Calculated properties

Formula	Space group	Case	Functional	Remark	Result
interstitially incorporated Co in amorphous Al2O3	-	mean over cells' lowest sites	r2SCAN	not checked against measurements; a learned potential made the glass	(2+/1+) defect level above the top of the valence band 2.52 eV; (1+/1-) defect level above the top of the valence band 3.62 eV
oxygen vacancy complexed with hydrogen in the vicinity of the interface of amorphous Al2O3 with bixbyite-type In2O3(001)	-	7.3 Å into the bixbyite In2O3 from interface 1	HSE06	one site in one model; a metastable level; the passivant doesn't stay bonded at the defect; this method missed its lab check	+2/+1 transition level above the VBM of bixbyite In2O3 1.61 eV
interstitial H near the interface of SiO2 on the polar faces of 4H-SiC	-	0.6 Å into the amorphous SiO2 from interface 1, the Si face, (0001), of 4H-SiC against SiO2, bonded to 1 Si at charge +1, bonded to 1 Si at charge -1	HSE06	one site in one model	total spin moment in charge state +1 0.00 Bohr magnetons; shortest bond length of the H atom, to Si, charge state +1 1.476 angstrom; IAO charge of the H atom, charge state +1 -0.13 e
gaseous NiMe⁺	-	cation of: methylnickel	ωB97M-V//ωB97X-D3(BJ)	-	multiplicity of the most stable spin state 3
an O vacancy near the interface of amorphous ZrO2 on amorphous Al2O3	-	2.0 Å into the amorphous Al2O3 from interface 2, at a site bonded to 3 Al + 1 Zr, Fermi level at the VBM of amorphous ZrO2, against O2 molecules	r2SCAN	one site in one model; includes a wider rearrangement of the stack; not converged with the cell's size; not checked against measurements	defect formation energy in charge state +1 3.67 eV
rutile TiO2	-	(001) film clamped to the lattice of WO2, space group I-4, the ideal rutile cell's axes a ≤ b	LDA	not checked against measurements	a-axis lattice constant 4.860 angstrom; length of lattice vector b 4.860 angstrom; cell length c 2.841 angstrom; Vf.u. 33.54 Å3
magnesia	-	phosphorus atom occupying an oxygen lattice site, charge 0, spin 1/2, about D3d symmetry, nucleus: Mg with 5 O at 1.95 to 2.18 Å and 1 P at 2.31 Å, 2.31 Å from the atom with the most spin, mean of 6 alike	HSE06	the isotropic part lacks core polarization	²⁵Mg HFC principal component Aii (smallest in magnitude) -3.12 MHz; principal value of A(²⁵Mg) with the second-largest magnitude -3.14 MHz; largest-magnitude principal value of the ²⁵Mg hyperfine tensor -6.02 MHz
4H-silicon carbide	P63mc	carbon–silicon divacancy, on the quasi-cubic site of C and the quasi-cubic site of Si, net spin 1 μB at charge -1 and 0 μB at charge -2, in a metastable form at charge -2	HISS	such values missed their lab check	emission FWHM at 0 K for hole capture in charge state -2 0.42 eV
CH2 adsorbed on hydroxylated monoclinic ZrO2(-111), with 4.5 bridging OH per nm²	-	coverage 0.75 per nm², intact	ωB97M-V//r2SCAN+rVV10	not checked against measurements	E_ads (negative for stable adsorption) -2.80 eV
amorphous In-Ga-Zn-O (In:Ga:Zn = 2:3:1)	-	Zn atom (bonded to 3 O; to 4 O without the defect; 2.47 Å from the defect) at an O vacancy holding two H (charge +2; as one H on metal and a hydroxyl; the missing O was bonded to 2 In, 1 Ga and 1 Zn; nearest metals Ga at 1.8 Å, In at 2.2 Å, Zn at 2.5 Å, In at 2.5 Å and In at 3.6 Å)	r2SCAN	such values missed their lab check; a learned potential made the glass	⁶⁷Zn quadrupolar coupling constant C_Q 48.6 MHz; electric field gradient asymmetry parameter 0.44
Ga(OH) + H⁺ + 2e⁻ channel in the electron ionization of gas-phase GaH(OH)	-	-	PBE0-D3(BJ)//ωB97X-D3(BJ)	not checked against measurements	thermodynamic energy threshold E_thr at 0 K 14.69 eV
unsupported (111) nanosheet comprising 8 cationic layers of orthorhombic Pca21-Hf0.5Zr0.5O2	-	polar axis c, Hf and Zr in alternate planes, with 4 H2O taken up on each face and 1 × (H⁺ taken off on the positive face and H⁺ added on the negative face) per 45 Å² cell	r2SCAN+rVV10	not checked against measurements	longitudinal surface stress along the 7.14 Å edge of the surface cell (negative if compressive) 1.33 N/m; surface stress component perpendicular to the 7.14 Å axis (positive in tension) 0.82 N/m; magnitude of the surface shear stress along the 7.14 Å cell edge 0.07 N/m